Crystal; Symmetry; System; Functional; Remark; Substitution energy E_sub [eV]
Co3Si5V; I-4m2; Ni atom occupying a Co lattice site (Ni_{Co}) (next to 8 Si), 1/12 substitution; LDA; doubtful: it includes the strain energy of another functional's geometry; 0.00